DFT results

r2SCAN on r2SCAN+rVV10 geometries predicts that a surface Mo atom (bonded to H and 10 Mo, and to Si of the adsorbate; level with the adsorbate-free surface's top heavy atom; one of 2 alike) beside reacted SiH4 (split into SiH (on Mo) and 3 × H (on Mo)) on bare Mo(110) (coverage 0.89 per nm²) (remark: other products may be lower) has a Bader charge of Mo (ground state) of 0.10 e, a Bader charge of Mo (with the core hole, counting its charge) of -0.39 e and a range of the initial-state Mo 3d5/2 shifts over the like atoms (highest less lowest) of 0.19 eV.